Computed values

DFT (PBE) run on Ge1 O8 Si2 Sn1 (P2/m, monoclinic), +3% uniaxial strain along [010] finished: largest Sn–ligand distance in the first coordination shell = 2.094 Å, average transverse strain = -0.929 %
DFT (PBEsol) run on Ge3 Si2 Sn1 (Imm2, orthorhombic), +1.2% biaxial strain in the (001) plane finished: largest Sn–ligand distance in the first coordination shell = 2.652 Å, out-of-plane strain normal to (001) = -0.974 %
rev-vdW-DF2 run on S1 Se3 Sn4 (Pm, monoclinic), +1% uniaxial strain along [001] finished: largest Sn–ligand distance in the first coordination shell = 2.824 Å, average transverse strain = -0.178 %
DFT (PBE) run on Sn3Ge4Si3 (Cm), +1.6% biaxial strain in the (100) plane finished: largest Sn–ligand distance in the first coordination shell = 2.713 Å, out-of-plane strain normal to (100) = -0.809 %
DFT (PBEsol) run on SnSiS2Se2 (C2), +3% biaxial strain in the (001) plane finished: largest Sn–ligand distance in the first coordination shell = 2.553 Å, out-of-plane strain normal to (001) = -2.387 %
DFT (r2SCAN) run on Ge1 O8 Si1 Sn2 (Pmmm, orthorhombic) finished: largest Sn–ligand distance in the first coordination shell = 2.054 Å
DFT (r2SCAN) run on Ge1 Si1 Sn1 (Imm2, orthorhombic), +0.8% biaxial strain in the (100) plane finished: largest Sn–ligand distance in the first coordination shell = 2.765 Å, out-of-plane strain normal to (100) = -0.368 %
DFT (r2SCAN) run on Ge3 N8 Sn3 (C2, monoclinic), -0.5% uniaxial strain along [100] finished: largest Sn–ligand distance in the first coordination shell = 2.074 Å, average transverse strain = 0.124 %
DFT (PBEsol) run on O8 Sn1 Ti2 Zr1 (Pmm2, orthorhombic) finished: largest Sn–ligand distance in the first coordination shell = 2.010 Å
DFT (r2SCAN) run on Ga4 Se7 Sn1 (Pc, monoclinic), -1% uniaxial strain along [001] finished: largest Sn–ligand distance in the first coordination shell = 3.090 Å, average transverse strain = 0.216 %
DFT (PBEsol) run on Co3 Cu3 Sn2 (Amm2, orthorhombic), -3% biaxial strain in the (001) plane finished: largest Sn–ligand distance in the first coordination shell = 2.749 Å, out-of-plane strain normal to (001) = 3.522 %
DFT (PBEsol) run on O4 Si1 Sn1 (P21/c, monoclinic), at 2 GPa finished: largest Sn–ligand distance in the first coordination shell = 2.088 Å, volumetric strain = -0.890 %
DFT (PBE) run on Cu1 O4 Sn1 Zn2 (C2/m, monoclinic), -1.5% biaxial strain in the (001) plane finished: largest Sn–ligand distance in the first coordination shell = 2.125 Å, out-of-plane strain normal to (001) = 1.127 %
DFT (PBE) run on Ge2 N4 Sn1 (Imma, orthorhombic), +1.5% biaxial strain in the (001) plane finished: largest Sn–ligand distance in the first coordination shell = 2.168 Å, out-of-plane strain normal to (001) = -1.216 %
DFT (r2SCAN) run on Hf1 O4 Sn1 (Pmma, orthorhombic), -4.5% biaxial strain in the (100) plane finished: largest Sn–ligand distance in the first coordination shell = 2.095 Å, out-of-plane strain normal to (100) = 3.243 %
DFT (PBEsol) run on In6Sn (C2/m), +0.75% biaxial strain in the (001) plane finished: largest Sn–ligand distance in the first coordination shell = 3.434 Å, out-of-plane strain normal to (001) = -0.535 %
DFT (PBEsol) run on Fe3 Mo3 Sn2 (Amm2, orthorhombic) finished: largest Sn–ligand distance in the first coordination shell = 2.932 Å
DFT (PBEsol) run on Ge1 O4 Sn1 (Cmmm, orthorhombic), +3% uniaxial strain along [001] finished: largest Sn–ligand distance in the first coordination shell = 2.060 Å, average transverse strain = -1.015 %
DFT (r2SCAN) run on Ge1 Si10 Sn1 (Cm, monoclinic), -3% biaxial strain in the (100) plane finished: largest Sn–ligand distance in the first coordination shell = 2.531 Å, out-of-plane strain normal to (100) = 1.322 %
DFT (PBE) run on lead metastannate (PbSnO3) (Amm2, orthorhombic), -2% uniaxial strain along [001] finished: largest Sn–ligand distance in the first coordination shell = 2.116 Å, average transverse strain = 0.483 %
DFT (PBEsol) run on Si4Ge3Sn (Pm), +1% biaxial strain in the (001) plane finished: largest Sn–ligand distance in the first coordination shell = 2.637 Å, out-of-plane strain normal to (001) = -0.488 %
rev-vdW-DF2 run on S1 Se1 Sn2 (Amm2, orthorhombic), -2% biaxial strain in the (001) plane finished: largest Sn–ligand distance in the first coordination shell = 2.924 Å, out-of-plane strain normal to (001) = 0.763 %
r2SCAN+D3(BJ) run on Ge1 O3 Sn1 (C2/m, monoclinic), -1.5% biaxial strain in the (001) plane finished: largest Sn–ligand distance in the first coordination shell = 2.129 Å
DFT (PBEsol) run on Pb1 S2 Sn1 (Cm, monoclinic), -4.5% biaxial strain in the (010) plane finished: largest Sn–ligand distance in the first coordination shell = 2.887 Å, out-of-plane strain normal to (010) = 3.826 %
DFT (PBEsol) run on Ge1 Pb5 Sn2 (Pmm2, orthorhombic), +3% biaxial strain in the (001) plane finished: largest Sn–ligand distance in the first coordination shell = 2.950 Å, out-of-plane strain normal to (001) = -3.911 %
DFT (PBE) run on Al2 Sn1 (Immm, orthorhombic), at 1 GPa finished: largest Sn–ligand distance in the first coordination shell = 3.202 Å, volumetric strain = -1.712 %
DFT (PBEsol) run on yavapaiite-type BaSnP2O8, +0.8% uniaxial strain along [001] finished: largest Sn–ligand distance in the first coordination shell = 2.062 Å, average transverse strain = -0.153 %
DFT (PBE) run on Cu3 Pt1 Sn4 (P2/m, monoclinic), +1% biaxial strain in the (010) plane finished: largest Sn–ligand distance in the first coordination shell = 2.787 Å, out-of-plane strain normal to (010) = -1.230 %
DFT (PBE) run on Cd1 O4 Sn1 Zn1 (Pmma, orthorhombic) finished: largest Sn–ligand distance in the first coordination shell = 2.174 Å
DFT (PBE) run on Ag2 Cu3 Ni1 Sn2 (Pm, monoclinic), +1.5% biaxial strain in the (100) plane finished: largest Sn–ligand distance in the first coordination shell = 3.189 Å, out-of-plane strain normal to (100) = -1.871 %
DFT (PBEsol) run on Ba2 O6 Sn1 Ti1 (Pmm2, orthorhombic), +0.5% biaxial strain in the (010) plane finished: largest Sn–ligand distance in the first coordination shell = 2.079 Å, out-of-plane strain normal to (010) = -0.315 %
rev-vdW-DF2 run on O6 Se1 Sn3 (P-1, triclinic), -0.8% biaxial strain in the (001) plane finished: largest Sn–ligand distance in the first coordination shell = 2.747 Å, out-of-plane strain normal to (001) = 0.845 %